Calculated properties

## (110) TiTa4W5 surface (space group P4/mmm), 9.0 Å thick film
HSE06 results
remark: doubtful: it includes the strain energy of another functional's geometry
E_surf: 3.01 J m-2

## (100) RbNa2SbO4 surface (space group I-42m), 14.9 Å thick film
MACE-MPA-0 (machine-learned potential) results
E_surf: 0.48 J m-2

## (010) Sr3As2 surface (space group Immm), 11.9 Å thick film
r²SCAN+rVV10 results
E_surf: 0.52 J m-2

## (11-20) AuGa surface (space group P63/mmc), 5.8 Å thick film
PBEsol results
E_surf: 0.90 J m-2

## (0001) Ag8Cu surface (space group R-3), 20.8 Å thick film
LDA results
remark: doubtful: it includes the strain energy of another functional's geometry
E_surf: 1.12 J m-2

## Ta5Ru3 (space group P4/mmm), (110) surface, 6.7 Å film
HSE06 results
remark: doubtful: it includes the strain energy of another functional's geometry
E_surf: 2.66 J m-2

## (111) AuCu3-type UAl3 surface, 4.9 Å thick film
PET-OMat-S (machine-learned potential) results
remark: not the ground state
E_surf: 1.34 J m-2

## (001) YNiZn3 surface (space group P21/m), 13.0 Å thick film
r²SCAN results
E_surf: 1.26 J m-2